Computed values

Formula  Space group  Case  Theory  Remark  Result  expt.
stishovite (SiO₂)  -  (001)-oriented surface, film 16.2 angstroms in thickness  DFT (r2SCAN)  -  ionization potential 6.90 eV  SiO2 (amorphous): ionisation energy 9.4 eV
rock-salt HfN  Fm-3m  C substituting for N, 1 in 16  PET-OMat-S (machine-learned potential)  -  substitution energy 1.21 eV  -
Sc₂InN₃  Immm  neutral scandium vacancy, pure-element reservoirs, 30-atom supercell  rSCAN  doubtful: it includes the strain energy of another functional's geometry  formation energy 9.75 eV  -
ordered Hg₀.₈Zn₀.₂Te  Cm  neutral mercury vacancy (site 4 of 4), simulation box of 30 atoms  DFT (PBE)  -  mean outward shift of the defect site's first shell of neighbours -0.254 Å; largest shift of a host atom 0.302 Å  -
NiO₈ICl  R3  -  PBE0  -  theoretical band gap 4.63 eV  -
La3LuO6  Cm  (010) surface, 5.8 Å film  DFT (PBE)  doubtful: the cell's symmetry or starting geometry may have kept it from a lower structure  electron affinity 1.19 eV  -
Li₃As(111) surface  Pm-3m  film 11.4 angstroms in thickness  DFT (r2SCAN)  doubtful: it includes the strain energy of another functional's geometry  surface energy 0.43 J/m2  -
hexagonal CdSe(11-20) surface  -  film 4.3 angstroms in thickness  DFT (PBE)  -  electron affinity 3.67 eV  CdSe (P63mc): electron affinity 4.95 eV (approximate value)